1. triclinic KNaCrN₂ in P1̄: r²SCAN density 3.15 g/cm³, energy above competing phases 20 meV/atom, cohesive energy 3.46 eV/atom
2. hexagonal IrBe₂ in P6₃/mmc: GGA-PBE density 11.80 g/cm³, cohesive energy 5.32 eV/atom, states at Fermi level 0.68 per eV per atom
3. cubic KRuO₃ in Pm3̄m: r²SCAN density 5.35 g/cm³, energy above competing phases 50 meV/atom, cohesive energy 4.50 eV/atom
4. orthorhombic LaPtAl in Pbcm: r²SCAN density 9.01 g/cm³, cohesive energy 5.47 eV/atom, states at Fermi level 0.614 per eV per atom
5. rhombohedral Al₃CrO₆ in R32: r2SCAN+U density 4.32 g/cm³, energy above competing phases 13 meV/atom
6. Ag4Fe2Cr2O11 in P321: r2SCAN+rVV10 density 4.10 g/cm³, energy above competing phases 130 meV/atom, cohesive energy 4.43 eV/atom
7. tetragonal EuCuTeF in P4/nmm: r2SCAN+rVV10 density 7.60 g/cm³, cohesive energy 4.56 eV/atom
8. NaSbO3 in C2/m: r²SCAN density 4.46 g/cm³, cohesive energy 4.12 eV/atom; vs measured: NaSbO3 (brizziite, R-3): density 4.82 g/cm³ (specific gravity)
9. Cs2CuBeF6 in P21/m: r²SCAN density 3.74 g/cm³, energy above competing phases 67 meV/atom, cohesive energy 4.24 eV/atom
10. Hg2AuTe2Cl in C2: r2SCAN+rVV10 density 7.30 g/cm³, cohesive energy 2.19 eV/atom
11. tetragonal MnFe₄B₂P in I4/mcm: r²SCAN density 7.05 g/cm³, energy above competing phases 38 meV/atom, cohesive energy 5.03 eV/atom, states at Fermi level 0.58 per eV per atom
12. Gd4AuBi3 in Pm-3m: r²SCAN density 9.63 g/cm³, energy above competing phases 115 meV/atom, cohesive energy 4.22 eV/atom, states at Fermi level 0.27 per eV per atom
13. rhombohedral MnRhH₃ in R3̄c: r²SCAN density 6.68 g/cm³, energy above competing phases 13 meV/atom, cohesive energy 3.29 eV/atom, states at Fermi level 0.22 per eV per atom
14. tetragonal ThSiS in I4/mmm: r²SCAN density 7.37 g/cm³, energy above competing phases -32 meV/atom, cohesive energy 6.02 eV/atom, states at Fermi level 0.16 per eV per atom; vs measured: ThSiS (tetragonal, P4/nmm): density 7.42 g/cm³ (powder, calculated from X-ray cell)
15. Cu9O8 in P-1: r²SCAN density 5.71 g/cm³, energy above competing phases 48 meV/atom, cohesive energy 4.07 eV/atom
16. rhombohedral Bi₃AlO₆ in R3: r2SCAN+D4 density 8.91 g/cm³, energy above competing phases 163 meV/atom
17. TaVN in P3m1: r²SCAN density 11.37 g/cm³, cohesive energy 6.74 eV/atom, states at Fermi level 0.48 per eV per atom
18. monoclinic KMoF₄ in P2₁/c: r2SCAN+U density 3.59 g/cm³
19. trigonal CsCd₂ScTe₄ in P3m1: r²SCAN density 5.26 g/cm³, energy above competing phases 37 meV/atom, cohesive energy 2.99 eV/atom
20. rhombohedral NaLaTe₂ in R3̄m: r²SCAN density 4.96 g/cm³, energy above competing phases -66 meV/atom, cohesive energy 4.05 eV/atom
21. LuBi2O4Cl in P4/mmm: r2SCAN+rVV10 density 8.92 g/cm³, cohesive energy 5.08 eV/atom
22. rhombohedral ordered Rb₁.₅K₀.₅Se in R3̄m: r²SCAN density 2.59 g/cm³, energy above competing phases 129 meV/atom, cohesive energy 2.50 eV/atom
23. cubic K₄Ta₃NbO₁₂ in Im3̄m: r²SCAN density 6.42 g/cm³, energy above competing phases 3 meV/atom, cohesive energy 6.28 eV/atom
24. rhombohedral IrF₃ in R3̄c: r2SCAN+rVV10 density 8.77 g/cm³, energy above competing phases -54 meV/atom, cohesive energy 4.07 eV/atom
25. trigonal LiFeSe₂ in P3m1: r²SCAN density 3.95 g/cm³, cohesive energy 3.50 eV/atom
26. monoclinic FeReF₇ in Cm: r2SCAN+U density 5.00 g/cm³
27. La2AgAu in Fm-3m: GGA-PBE density 8.78 g/cm³, energy above competing phases 23 meV/atom, cohesive energy 4.03 eV/atom, states at Fermi level 1.00 per eV per atom
28. hexagonal CsKSe in P6̄2m: r2SCAN+rVV10 density 3.69 g/cm³, energy above competing phases -10 meV/atom, cohesive energy 2.78 eV/atom
29. CNCl3 in Cmc21: r2SCAN+D4 density 1.90 g/cm³, energy above competing phases 260 meV/atom
30. Li5Mo3O8 in R3m: r²SCAN density 5.22 g/cm³, energy above competing phases -21 meV/atom, cohesive energy 5.18 eV/atom
31. tetragonal PbCu₂S₂ in I4/mmm: r²SCAN density 7.39 g/cm³, energy above competing phases 66 meV/atom, cohesive energy 3.64 eV/atom
32. orthorhombic CsZnAs in Cmcm: r2SCAN+rVV10 density 4.22 g/cm³, energy above competing phases 127 meV/atom, cohesive energy 2.29 eV/atom